Calculated properties

diamond-cubic Ge, substitutional Ga impurity (GaGe), in its lowest form at each charge by HSE06 → diagonal component of the isotropic elastic dipole tensor, P11 = P22 = P33 (charge state -1, EF at VBM, positive for lattice expansion) 0.5 eV
zinc-blende SiGe (F-43m), interstitial Mn, an ordered alloy, in its lowest form at each charge by r²SCAN (remark: not checked against measurements) → diagonal component of the isotropic elastic dipole tensor, P11 = P22 = P33 (charge state +2, EF at VBM, positive for lattice expansion) 6.5 eV
rock-salt TiN, Si incorporated on the Ti sublattice (SiTi) by PBEsol (remark: not checked against measurements) → isotropic elastic dipole (positive for lattice expansion) -4.5 eV
W (Im-3m), Rh on W's site by RPBE (remark: the same calculation in PBEsol missed its lab check) → isotropic elastic dipole (positive for lattice expansion) -2.5 eV
CaF2-type CoSi₂, Ru incorporated on the Co sublattice (RuCo) by r²SCAN (remark: not checked against measurements) → isotropic elastic dipole (positive for lattice expansion) 8.8 eV
B2 AlRu, Rh incorporated on the Al sublattice (RhAl) by r²SCAN (remark: not checked against measurements) → isotropic elastic dipole (positive for lattice expansion) 2.7 eV
Ni (Fm-3m), Pd on Ni's site by RPBE (remark: this method missed its lab check) → isotropic elastic dipole (positive for lattice expansion) 5.9 eV
diamond cubic Si (Fd3̄m), Ar interstitial defect (Arᵢ), in the lowest form on its migration path by PBEsol (remark: a rival form or path lies close; the same calculation in r2SCAN missed its lab check) → isotropic elastic dipole in charge state 0 (positive for lattice expansion) 13.6 eV
ZB GaAs, H-Cu pair (Hᵢ–Cu(Ga)), in its lowest form at each charge by DD-r2SCAN → diagonal component of the isotropic elastic dipole tensor, P11 = P22 = P33 (charge state -1, EF at VBM, positive for lattice expansion) 2.3 eV
C (Fd-3m), Y on C's site, in its lowest form at each charge by r²SCAN → diagonal component of the isotropic elastic dipole tensor, P11 = P22 = P33 (charge state -1, EF at VBM, positive for lattice expansion) 49.9 eV
β-AlNi, Ir incorporated on the Ni sublattice (IrNi) by PBEsol (remark: not checked against measurements) → isotropic elastic dipole (positive for lattice expansion) 4.7 eV
periclase (MgO), Y incorporated on the Mg sublattice (YMg), in its lowest form at each charge by HSE06 (remark: not checked against measurements) → diagonal component of the isotropic elastic dipole tensor, P11 = P22 = P33 (charge state +1, EF at VBM, positive for lattice expansion) 13.1 eV